DFT results

Calculations on Sc-doped wurtzite AlN with Sc on 25% of cation sites ((0001) film at -1% biaxial strain, one quasi-random Al36Sc12N48 cell, single domain) with r2SCAN+rVV10 (remark: not checked against measurements) yield a piezoelectric coefficient e33 of 1.95 C m⁻², a piezoelectric coefficient e31 of -0.75 C m⁻², a piezoelectric coefficient e15 of -0.34 C m⁻² and an effective piezoelectric stress coefficient e31,f of a clamped film of -1.69 C m⁻².